Simulation summary

- La₂GeSi in Amm2: r2SCAN C44 43.8 GPa, C55 44.8 GPa, C66 63.6 GPa
- Ba₆W₂ON₆ in R3̄: r2SCAN C15 -1.6 GPa
- GaSe₂ in P1̄: r²SCAN+rVV10 C24 13.4 GPa, C25 5.3 GPa, C26 8.2 GPa, C34 15.7 GPa, C35 15.6 GPa, C36 2.0 GPa
- SrScAl₄ in F4̄3m: r2SCAN C11 129 GPa, C12 39.2 GPa, C44 45.4 GPa
- Li₂TeS₃ in P2₁/c: r2SCAN C46 2.5 GPa
- Ba₂Fe₄AsP₃ in Amm2: r2SCAN C11 136 GPa, C12 26.6 GPa, C13 43.2 GPa, C22 121 GPa, C23 39.0 GPa, C33 95.5 GPa
- MoZnAl₂ in I4̄m2: r2SCAN C11 268 GPa, C12 131 GPa, C13 66.8 GPa, C33 304 GPa, C44 115 GPa, C66 157 GPa
- Tl2Hg3S4 in C2/c: r²SCAN+rVV10 C44 19.6 GPa, C55 11.0 GPa, C66 20.7 GPa, C15 0.9 GPa, C25 -0.4 GPa, C35 -3.5 GPa
- LaRh₂Sn₂ in P4/nmm: r2SCAN C11 164 GPa, C12 84.4 GPa, C13 105 GPa, C33 157 GPa, C44 34.2 GPa, C66 33.4 GPa
- La3Te2S in C2/m: r²SCAN+rVV10 C44 52.8 GPa, C55 53.1 GPa, C66 33.7 GPa, C15 -26.5 GPa, C25 27.0 GPa, C35 0.2 GPa
- SrHf₂F₁₀ in C2/c: r2SCAN C46 -5.8 GPa
- Ag2ZnNiF6 in P-1: r²SCAN+U C45 -2.8 GPa, C46 -0.6 GPa, C56 1.1 GPa
- CrTaS₄ in P2/m: r²SCAN+rVV10 C46 -0.5 GPa
- Cu₂WO₄ in P1̄: r2SCAN C24 -14.5 GPa, C25 -15.0 GPa, C26 -12.9 GPa, C34 -12.2 GPa, C35 1.2 GPa, C36 -5.4 GPa
- RhSi₄P₄ in P1: r2SCAN C45 5.7 GPa, C46 7.3 GPa, C56 -6.1 GPa
- LaNi₄Si₂ in I4/mcm: r2SCAN C11 249 GPa, C12 91.9 GPa, C13 129 GPa, C33 245 GPa, C44 33.9 GPa, C66 28.8 GPa